Computed values

Crystal, Case, Method, Remark, Shortest bond length Ni-Si [Å], Longest bond length Ni-Si [Å], Bond length Ni-C (to the adsorbate) [Å], Bond length Ni-Ga (to the adsorbate) [Å]
"clean NiSi(010) (Pnma setting, b the shortest axis)", "surface Ni atom (bonded to 4 Si, and to C and Ga of the adsorbate; 0.4 Å above the adsorbate-free surface's top heavy atom) beside intact adsorbed GaEt3, surface coverage 0.89 nm⁻²", r²SCAN+rVV10, "the thin slab distorts; the surface is metastable, as it has a lower form; partly dissociated, with a bond stretched by over 18%; at best metastable, as a reacted form is lower", 2.25, 2.40, 2.09, 2.45